Calculated properties

| compound | case | theory | remark | result |
|---|---|---|---|---|
| Cl/Si(100)-(2×1) (1 ML, one Cl per dimer atom) | C atom (bonded to H, C and N; one of 2 alike) of intact adsorbed 1,3-dimethylimidazol-2-ylidene, coverage 0.85 per nm² | HSE06 ΔSCF on r²SCAN+rVV10 geometries | not checked against measurements; a bond of the surface opens; less sure, as electrons probably drifted into a level that the hole pulls down | core-level C 1s binding-energy shift (relative to C bonded to H, C and N in gaseous IMe) 0.97 eV |
| bare Cu(111) | C atom (in C3H11AlN; bonded to 3 H and N; one of 3 alike) of reacted AlH3(NMe3) (split into C3H11AlN (on Cu) and H (on Cu)), coverage 1.14 per nm² | RPBE ΔSCF on r²SCAN+rVV10 geometries | not checked against measurements; other products may be lower; the hole is probably overscreened in this small cell | core-level C 1s binding-energy shift (relative to C bonded to 3 H and N in gaseous AlH3(NMe3), after adding the adsorbate-free surface's work function) -0.51 eV |
| α-quartz SiO2(0001) surface at a geminal hydroxyl coverage of 9.7 nm⁻² | C atom (in C3H10N, which has no bond to the surface; bonded to 3 H and N) of reacted HNEtMe (turned into C3H10N (with H from the slab, with no bond to the surface)), coverage 0.70 per nm² | r²SCAN ΔSCF on r²SCAN+rVV10 geometries | not checked against measurements; other products may be lower | core-level C 1s binding-energy shift (relative to C bonded to 3 H and N in gaseous HNEtMe) 1.06 eV; initial-state part of the C 1s shift (relative to C bonded to 3 H and N in gaseous HNEtMe) 1.82 eV; final-state (screening) part of the C 1s shift (relative to C bonded to 3 H and N in gaseous HNEtMe) -0.76 eV |
| bare monoclinic HfO2(-111) | C atom (bonded to H and 2 O, and to O of the surface) of intact adsorbed HCOOH, coverage 0.76 per nm² | PBEsol ΔSCF on r²SCAN+rVV10 geometries | not checked against measurements; at best metastable, as a reacted form is lower | C 1s core-electron binding energy shift (ΔCEBE) from C attached to H and 2 O in gaseous HCOOH -1.37 eV |
| O-covered Mo(110) (0.50 ML, threefold sites, 2×1) | C atom (bonded to O and Ru, and to 2 Mo of the surface) of intact adsorbed RuCpEt(CO)2, coverage 0.89 per nm² | RPBE ΔSCF on r²SCAN+rVV10 geometries | not checked against measurements | core-level C 1s binding-energy shift (relative to C bonded to O and Ru in gaseous RuCpEt(CO)2, after adding the adsorbate-free surface's work function) -2.10 eV |
| bare CoSi2(111), ending in a Si-Co-Si trilayer | C atom (bonded to 2 F, and to Si and Co of the surface) of intact adsorbed CF2, coverage 0.91 per nm² | RPBE ΔSCF on r²SCAN+rVV10 geometries | not checked against measurements; at best metastable, as a reacted form is lower | shift in C 1s core ionisation energy (binding energy plus adsorbate-free surface work function) relative to carbon attached to 2 F in CF2 gas -6.27 eV |
| pristine (-111) facet of m-ZrO2 | C atom (in C6H18N3Zr; bonded to 3 H and N; C-N 1.47 Å; one of 5 alike) of reacted Zr(NMe2)4 (split into C6H18N3Zr (on O and Zr) and C2H6N (on Zr)), coverage 0.75 per nm² | r²SCAN ΔSCF on r²SCAN+rVV10 geometries | not checked against measurements; other products may be lower | C 1s core-level shift relative to C bonded to 3 H and N in gas-phase Zr(NMe2)4 -0.25 eV; initial-state component of the C 1s chemical shift with respect to carbon bonded to 3 H and one N in gaseous tetrakis(dimethylamino)zirconium 0.88 eV; final-state (screening) part of the C 1s shift (relative to C bonded to 3 H and N in gaseous Zr(NMe2)4) -1.13 eV |
| bare RuAl(110) | C atom (in CH3; bonded to 3 H, and to 2 Ru and Al of the surface) of reacted SiMe3(OMe) (split into C3H9OSi (on Al and Ru) and CH3 (on Al and Ru)), coverage 1.00 per nm² | r²SCAN ΔSCF on r²SCAN+rVV10 geometries | not checked against measurements; other products may be lower | core-level C 1s binding-energy shift (relative to C bonded to 3 H and O in gaseous SiMe3(OMe), after adding the adsorbate-free surface's work function) -3.22 eV; initial-state part of the C 1s shift (relative to C bonded to 3 H and O in gaseous SiMe3(OMe), after adding the adsorbate-free surface's work function) 0.60 eV; final-state (screening) part of the C 1s shift (relative to C bonded to 3 H and O in gaseous SiMe3(OMe), after adding the adsorbate-free surface's work function) -3.82 eV |
| bare W(110) | C atom (bonded to 3 H and C; one of 2 alike) of intact adsorbed iPrOH, coverage 0.88 per nm² | r²SCAN ΔSCF on r²SCAN+rVV10 geometries | not checked against measurements; the hole is probably overscreened in this small cell | core-level C 1s binding-energy shift (relative to C bonded to 3 H and C in gaseous iPrOH, after adding the adsorbate-free surface's work function) -0.44 eV; final-state (screening) part of the C 1s shift (relative to C bonded to 3 H and C in gaseous iPrOH, after adding the adsorbate-free surface's work function) -1.86 eV |
| Ir(111), with a quarter layer of O in fcc hollows (2×2) | C atom (in CO; bonded to O, and to 3 Ir of the surface) of reacted Mo(CO)6 (split into C5MoO5 (on Ir and O) and CO (on Ir)), coverage 0.98 per nm² | PBEsol ΔSCF on r²SCAN+rVV10 geometries | not checked against measurements; other products may be lower | C 1s core-level shift (work function of the adsorbate-free surface added) with respect to C bound to O and Mo in gaseous molybdenum hexacarbonyl -2.03 eV |
| β-Si3N4 (0001) facet functionalized with NH2 at 6.0/nm² and NH at 6.0/nm² | C atom (in CO; bonded to O, and to N and Si of the surface) of reacted CO (turned into CH2NO (with NH2 from the slab, on Si)), coverage 0.67 per nm² | r²SCAN ΔSCF on r²SCAN+rVV10 geometries | not checked against measurements; other products may be lower; less sure, as electrons probably drifted into a level that the hole pulls down | ΔEB(C 1s) relative to O-bonded C in CO gas -5.50 eV; final-state contribution to the C 1s core-level shift relative to C bonded to O in gas-phase CO -3.92 eV |
| bare TiN(100) | C atom (bonded to H and 2 C; one of 5 alike) of intact adsorbed PhSH, coverage 0.86 per nm² | r²SCAN ΔSCF on r²SCAN+rVV10 geometries | not checked against measurements | core-level C 1s binding-energy shift (relative to C bonded to H and 2 C in gaseous PhSH, 1.39 and 1.39 Å from its heavy neighbours, after adding the adsorbate-free surface's work function) -2.62 eV; initial-state part of the C 1s shift (relative to C bonded to H and 2 C in gaseous PhSH, 1.39 and 1.39 Å from its heavy neighbours, after adding the adsorbate-free surface's work function) 0.50 eV; final-state (screening) part of the C 1s shift (relative to C bonded to H and 2 C in gaseous PhSH, 1.39 and 1.39 Å from its heavy neighbours, after adding the adsorbate-free surface's work function) -3.12 eV |
| clean (111) facet of bixbyite-structured In2O3 | C atom (in C2H5S; bonded to 3 H and C) of reacted EtSH (split into C2H5S (on In) and H (on O)), coverage 0.56 per nm² | PBEsol ΔSCF on r²SCAN+rVV10 geometries | not checked against measurements; other products may be lower | C 1s binding energy shift relative to C bonded to 3 H and C in gas-phase ethanethiol -0.82 eV |
| clean GaAs(110) surface | C atom (in C2H5; bonded to 3 H and C) of reacted ZnEt2 (split into C2H5Zn (on As) and C2H5 (on Ga)), coverage 0.74 per nm² | HSE06 ΔSCF on r²SCAN+rVV10 geometries | not checked against measurements; other products may be lower | core-level C 1s binding-energy shift (relative to C bonded to 3 H and C in gaseous ZnEt2) -1.09 eV |
| Ru(0001) (clean surface) | C atom (bonded to H, 2 C and Ru, and to Ru of the surface; one of 2 alike) of intact adsorbed RuCp2, coverage 0.99 per nm² | PBEsol ΔSCF on r²SCAN+rVV10 geometries | not checked against measurements; partly dissociated, with a bond stretched by over 18%; at best metastable, as a reacted form is lower | C 1s core-electron binding energy shift (ΔCEBE) from C attached to H, 2 C and Ru in an isolated RuCp2 molecule after adding the work function of the surface without adsorbate -0.33 eV |
| bare AlN(10-10) | C atom (in C3H7O; bonded to H, O and 2 C) of reacted iPrOH (split into C3H7O (on Al) and H (on N)), coverage 1.08 per nm² | PBEsol ΔSCF on r²SCAN+rVV10 geometries | not checked against measurements; other products may be lower | core-level C 1s binding-energy shift (relative to C bonded to H, O and 2 C in gaseous iPrOH) -1.37 eV |